Simulation summary

Task: estimate the HSE result for a silicon vacancy close to the Si(001)/HfO2 interface (1.6 Å into the Si from interface 2, the lower (001) face of Si against HfO2, at a site bonded to 4 Si) (remark: one site in one model).
Answer: net spin moment, q = -2 0.00 Bohr magnetons and minimum Si–Si distance across the vacancy (q = -2) 2.96 angstrom

Task: estimate the GGA-PBEsol result for a Pt cluster with 4 atoms on θ-TaN(0001), the next N sites being fully occupied by NH (most stable flat-lying geometry) (remark: a lower flat form between the capping groups may have been missed; an idealized termination).
Answer: r_min(Pt-Pt) within the cluster 2.45 angstrom, distance to the nearest surface H atom 2.00 angstrom, net atomic charge summed over the cluster, Bader method -0.59 e, Hirshfeld-partitioned net spin moment on the supported cluster 1.6 Bohr magnetons and adhesion energy relative to the free cluster frozen in its supported geometry (positive = bound) 1.71 eV